{"formula": "gaseous CHCl2Br⁺", "case": "doublet, cation of: bromodichloromethane", "xc": "ωB97X-D3(BJ)", "Hirshfeld spin population on the H atom": 0.00, "lowest Hirshfeld spin population among the chlorine atoms": -0.01, "maximum Hirshfeld net spin (α − β) at any one chlorine centre": 0.36, "Hirshfeld spin population on the Br atom": 0.62}
{"formula": "gas-phase reaction [Y(SiH3)3]2 → 2 Y(SiH3)3", "xc": "a collision-limit estimate on CCSD(T)//PBE0-D3(BJ)", "remark": "not checked against measurements", "log₁₀ of the upper-bound high-pressure-limit rate coefficient in s⁻¹ at 200 °C": -16.6, "log₁₀ of the upper-bound high-pressure-limit rate coefficient in s⁻¹ at 300 °C": -9.8, "log₁₀ of the upper-bound high-pressure-limit rate coefficient in s⁻¹ at 400 °C": -5.0}
{"formula": "bare molybdenum(110)", "case": "reaction MoO2(acac)2 → C10H13MoO6* + H* (by C-H scission; MoO2(acac)2 = bis(acetylacetonato)dioxomolybdenum) at a full inhibitor layer of (dimethylamino)trimethylsilane (bound by SiMe3(NMe2) → SiC5H14N* + ½ H2; 2.0 per nm²), slab cell with a surface area of 1.54 nm²", "xc": "r2SCAN+rVV10", "remark": "an unconfirmed saddle; the inhibitors move aside, over an unknown barrier", "transition-state Bader charge of the reacting Mo atom [e]": 0.20, "transition-state Bader charge of the reacting C atom [e]": -0.21, "transition-state Bader charge of the reacting H atom [e]": -0.13}
{"formula": "bare Si-Co-Si-terminated CoSi2(111) surface", "case": "reaction MoO2Cl2 → MoOCl2* + O*, slab cell with a surface area of 1.10 nm²", "xc": "optB88-vdW//r2SCAN+rVV10", "remark": "r2SCAN+rVV10 missed its lab check on barriers; a higher saddle may lie on the way; other bonds change too", "saddle-point energy relative to the isolated reactants [eV]": -1.94}
{"formula": "Pd2Nb", "sg": "Immm", "xc": "r2SCAN with spin–orbit coupling + Boltzmann transport", "remark": "the same calculation in r2SCAN missed its lab check", "ρ_ph along the a axis at 295 K [micro-ohm cm]": 10.1, "electrical resistivity due to phonon scattering at 295 K, current along b [micro-ohm cm]": 10.7, "electron-phonon resistivity at 295 K along [001] [micro-ohm cm]": 21.2, "phonon-limited electrical resistivity at 295 K, averaged over directions [micro-ohm cm]": 12.5}
{"formula": "bare tungsten(110)", "case": "reaction Ru(PhEt)(Et-chd) → C16H21Ru* + H* (by C-H scission; Ru(PhEt)(Et-chd) = (1-ethyl-1,4-cyclohexadiene)(ethylbenzene)ruthenium), slab cell with a surface area of 1.13 nm²", "xc": "r2SCAN+rVV10", "remark": "crowded by its periodic images", "d_TS(C–H) of the bond cleaved in the reaction [Å]": 1.52, "lower bound on the saddle-point imaginary frequency [cm-1]": 1079, "zero-point vibrational energy (ZPVE) correction to the transition-state energy vs separated reactants [eV]": -0.34}
{"formula": "cubic SrTiO3", "sg": "Pm-3m", "case": "Fe on Ti's site", "xc": "HSE06", "remark": "a further charge may be stable; this method missed its lab check", "lowest stable charge state [e]": -2}
{"formula": "3C-SiC (F-43m) with Ga on 3.7% of the C sites (1.8×10²¹ cm⁻³)", "case": "periodic array of neutral dopants, at the undoped r2SCAN lattice, no spin-orbit coupling", "xc": "TASK on r2SCAN geometries", "remark": "not checked against measurements; the valence band edge is ill-defined", "calculated mean energy of the lowest minority-spin impurity band in the gap (above the valence band edge) [eV]": 0.70, "calculated bottom of the lowest minority-spin impurity band in the gap (above the valence band edge) [eV]": 0.23, "calculated top of the lowest minority-spin impurity band in the gap (above the valence band edge) [eV]": 1.81, "electron filling of the lowest-energy minority-spin impurity band in the bandgap [%]": 95, "share on Ga of the lowest minority-spin impurity band in the gap [%]": 33, "contribution from atoms neighbouring the Ga impurity to the lowest-lying minority-spin defect band in the gap [%]": 29}
{"formula": "gas-phase ion-pair dissociation e⁻ + GaHI2 → GaI2⁺ + H⁻ + e⁻", "xc": "B2GP-PLYP-D3(BJ)//ωB97X-D3(BJ)", "remark": "not checked against measurements", "0 K thermochemical limit for the reaction [eV]": 9.75}
{"formula": "amorphous SiO2 (4.1 OH/nm²)", "case": "etch step (*O)2SiF2 + HF(g) + H2O(g) → (*O)SiF3 + *OH + H2O(g) (HF breaking the Si-O back bond, with H2O as the proton's relay), starting geometry around one Si atom: Si-F bonds of 1.58 and 1.58 Å, Si-O bonds of 1.59 and 1.61 Å, in a cell of 1.45 nm²", "xc": "rev-vdW-DF2//r2SCAN+rVV10", "remark": "r2SCAN+rVV10 missed its lab check on barriers; a better way to the gas may need less; one patch of a glass that a learned potential made; one site of one small amorphous model; the reference surface relaxed to a lower form; the surface is metastable, as it has a lower form", "overall barrier including desorption (largest rise from any state to a later one) [eV]": 0.93}
{"formula": "reaction SiH4* + Cl* → SiH3* + HCl* on Sc/Si-terminated ScSi(010) (axes c < a < b)", "xc": "rev-vdW-DF2", "remark": "this method missed its lab check; the program warned about an electronic state; freeing the products takes more than this barrier; probably too high; no saddle, and the path may rise further; a reactant or product has no intact minimum", "proposed-path barrier height with the reactants adsorbed far apart as the zero of energy [eV]": 2.45}
{"formula": "α-Al2O3", "sg": "R-3c", "case": "Cr on Al's site, in its lowest form at each charge", "xc": "HSE06", "remark": "not checked against measurements", "(−1/0) charge transition level above the VBM [eV]": 5.97, "dε(0/-1)/dP, referenced to the VBM [meV/GPa]": 29, "linear pressure coefficient of E_CBM − ε(0/-1) [meV/GPa]": 22}